Simulation summary

crystal & case & functional & remark & barrier to the wall stepping through the defect in the more favorable direction [eV] & barrier to the wall stepping through the defect in the less favorable direction [eV] & overall barrier to wall passage through the defect, lower-barrier direction [eV] & overall migration barrier of the domain wall past the defect in the harder direction [eV] \\
\hline
180° domain wall on (010) in ferroelectric orthorhombic Pca2_1 HfO$_{2}$ with Y substituted for Hf at the wall & with the tetragonal pattern reversed and the polar layers in register, which is locally Pbca, at +1% biaxial strain across the polar axis, charge -1, defect at (0, 0, 0) of the non-polar parent's cell, one defect per 53 Å² of wall, wall moving with oxygen crossing the cation plane & r2SCAN on r2SCAN+rVV10 geometries & not checked against measurements; uncorrected for its images' field, which can attract the wall & 0.997 & 1.015 & 0.997 & 1.015 \\